With ωB97M-V with measured sublimation enthalpies, we obtain for the reaction Ru(dmbd)(CO)3(g) + 3 N2H4(g) → Ru(s) + 6 HCN(g) + 3 CO(g) + 8 H2(g) (dmbd: 2,3-dimethylbutadiene) (remark: this method missed its lab check) a ΔHr at 298 K of 7.00 eV.